## TlWSe2Cl (Pca21)
r2SCAN meta-GGA results
heat of formation: -0.82 eV/atom

## BeBO2F (Cc)
DFT (PBE) results
heat of formation: -2.70 eV/atom

## VO2 (P-31m)
r2SCAN meta-GGA results
heat of formation: -2.59 eV/atom
experiment: VO2 (α): formation enthalpy -714.1 kJ/mol, or -2.467 eV/atom (298 K)

## ZrCCl8 (P-1)
r²SCAN+rVV10 results
heat of formation: -1.20 eV/atom

## SrMgSi (P4/nmm)
r2SCAN meta-GGA results
heat of formation: -0.48 eV/atom

## PrNi5 (P6/mmm)
r2SCAN meta-GGA results
heat of formation: -0.22 eV/atom
experiment: formation enthalpy -160.6 kJ/mol, or -0.2774 eV/atom (CaCu5 type)

## KV2O4 (C2/m)
DFT (PBE) results
heat of formation: -2.22 eV/atom

## Eu2Pd6P3 (P-62m)
r²SCAN+rVV10 results
heat of formation: -0.90 eV/atom

## V2O5 (Cm), spin-restricted
r2SCAN meta-GGA results
heat of formation: -2.37 eV/atom
experiment: V2O5 (Pmmn): formation enthalpy -373 kcal/mol (298 K)

## CsBiFe2O5 (Pmc21)
r²SCAN+U results
heat of formation: -1.60 eV/atom

## MnFe2Au (P4/nmm)
r2SCAN meta-GGA results
heat of formation: -0.04 eV/atom

## monticellite (CaMgSiO4) (Pnma)
HSE06 hybrid DFT results
heat of formation: -3.07 eV/atom
experiment: formation enthalpy -2253.1 kJ/mol (monticellite, 298 K)

## K2Mn3F12 (R-3m)
r²SCAN+U results
heat of formation: -2.83 eV/atom

## BaPt3Al2 (P6/mmm)
DFT (PBE) results
heat of formation: -0.96 eV/atom

## Rb2Ba3Cu2Sb2S10 (C2/m)
r²SCAN+rVV10 results
heat of formation: -1.25 eV/atom

## Cs2AgTaS4 (Fddd)
DFT (PBE) results
heat of formation: -1.09 eV/atom